C24H22Cl6N6O4Zn in C2 | r2SCAN+rVV10 | volume 11 Å³/atom
CdIrTeO6 in P-31c | r2SCAN shifted to the HSE06 gap | refractive index at 589 nm (across c) 1.85 | refractive index at 589 nm (along c) 1.71
Cu1 La2 Rh4 Sn3 in P-4m2 | DFT-r2SCAN | states at the Fermi level per eV per atom of its element (La 5d) 0.60 | states at the Fermi level per eV per atom of its element (La 4f) 0.084 | states at the Fermi level per eV per atom of its element (Rh 4d) 0.44 | states at the Fermi level per eV per atom of its element (Cu 3d) 0.15 | states at the Fermi level per eV per atom of its element (Sn 5s) 0.054 | states at the Fermi level per eV per atom of its element (Sn 5p) 0.39
C9H11O3N in P1 | r2SCAN+SOC | valence spin splitting 0.00 meV | conduction spin splitting 0.00 meV
Ag1 Pt2 Zn1 in P4/mmm | DFT-r2SCAN | bulk modulus 181 GPa
Ag1 Cu3 Pd2 in P4/mmm | DFT-r2SCAN | elastic constant (C11) 168 GPa | elastic constant (C12) 152 GPa | elastic constant (C13) 143 GPa | elastic constant (C33) 181 GPa | elastic constant (C44) 93.4 GPa | elastic constant (C66) 99.0 GPa
C10H12BrNO4 in P-1 | r2SCAN+rVV10 | electron effective mass 12.00 m_e
Be3 O5 Rb4 in C2/c | DFT-r2SCAN | mean Bader basin volume (Rb) 24.6 Å³ | mean Bader basin volume (Be) 1.6 Å³ | mean Bader basin volume (O) 18.6 Å³
Au1 La2 Pt4 Si3 in P-4m2 | DFT-r2SCAN | permittivity at 633 nm (ε1) -2.0 | permittivity at 633 nm (ε2) 13
Ba2 Ca1 Ge3 Pd4 in P-4m2 | DFT-r2SCAN | unscreened plasma energy of free electrons 3.22 eV | least unscreened plasma energy over polarisations 2.17 eV | lowest plasmon 12.08 eV | plasmonic quality −ε1/ε2 at 633 nm 0.50 | sunlight absorbed by an opaque piece 46 % | daylight through a 10 nm film 48 %
Ag1 La6 Mg5 in Cmmm | DFT-r2SCAN | volume 31 Å³/atom
NaCl-type cerium monoxide | r2SCAN+U | interband ε2 (3 eV) 3.3 | interband ε2 (5 eV) 0.56